Simulation summary

Formula & Symmetry & Theory & Result \\
\hline
TaLa2ON3 & I4mm, #107 & PBEsol & high-frequency dielectric constant ε∞ 10.13; lowest optical phonon frequency at Γ 49 cm^-1; top of the phonon spectrum at Γ with the LO–TO correction applied 763 cm^-1; maximum principal value of the tantalum Born effective charge tensor 9.76 e; highest principal index of refraction 3.35 \\
RbYHgS3 & P21/m & r2SCAN+rVV10 & total (electronic + ionic) dielectric constant 8.8 \\
β-Sn2P2O7 & P-1 & HSE06 & theoretical smallest direct band-gap energy Eg,dir 4.50 eV \\
Cu2Ca3S2F4 & R-3m, #166 & HSE06 & theoretical smallest direct band-gap energy Eg,dir 3.04 eV \\
HgLiKS2 & P3m1, #156 & r2SCAN, averaged at 300 K & ⟨mh*⟩ 1.17 m_e \\
Li2Ge2O5 & Ccc2 & the Bethe-Salpeter equation (on r2SCAN's bands) & BSE binding energy of the lowest singlet exciton 1.039 eV; E(first bright exciton) − E(S1) 0.000 meV; offset above S1 of the lowest singlet exciton that is not optically dark 0.000 meV; total oscillator strength per unit volume of the lowest-energy bright exciton 0.25 per nm³; oscillator strength f of the lowest-energy bright exciton, maximized over light polarization 0.7 per nm³; exciton singlet–triplet splitting 290.4 meV \\
Pb2SnF6 & Aem2 & r2SCAN & ρ_calc 7.00 g/cm³; energy above the convex hull of competing phases 1 meV/atom; crystal binding energy relative to isolated atoms 4.09 eV atom⁻¹ \\
GaSe2 & P21, #4 & r2SCAN+D4 & theoretical bandgap 1.46 eV \\
CaSbO2I & I4mm, #107 & PET-MAD, harmonic (on a structure that the potential relaxed and DFT didn't) & lowest Γ-point optical phonon frequency from a machine-learned potential (negative if imaginary) 69 cm^-1; highest zone-centre mode wavenumber from an ML force field neglecting LO/TO splitting 444 cm^-1; MLIP-predicted frequency of the softest cell-doubling mode (negative for an unstable mode) 40 cm^-1; imaginary soft-mode frequency from an ML potential (most negative value, 0 if none) 0 cm^-1; MLIP maximum phonon frequency 569 cm^-1; mean phonon frequency ⟨ω⟩ (MLIP) 235 cm^-1 \\
KI5O13 & C2, #5 & PBEsol & E_f -0.49 eV atom⁻¹ \\
Re2BaO8 & I-4, #82 & r2SCAN & magnetic moment per atom 0.00 μB per atom \\
PtLu6Cl10 & P-1, #2 & r2SCAN+rVV10 & E_f -2.18 eV atom⁻¹ \\
NiNb2 & I4/mcm, #140 & r2SCAN & flat-surface solar absorptance 35 %; localized surface plasmon resonance quality factor −ε1/ε2 at 633 nm 0.26; reflectance at 633 nm 63 %; visible light transmittance of a film 10 nm thick 18 %; reflectance contrast between polarisations at 633 nm 5 points; average interband ε2 from 800 to 2500 nm 60.5 \\
AlAgLi2B4 & R-3m, #166 & r2SCAN+rVV10 & magnetic moment per atom 0.00 μB per atom \\
ZnC2 & P-3m1, #164 & r2SCAN+rVV10 & magnetic moment per atom 0.00 μB per atom \\
Pd3Ac & Pm-3m, #221 & PBEsol & ρ(300 K) 6.6 micro-ohm cm \\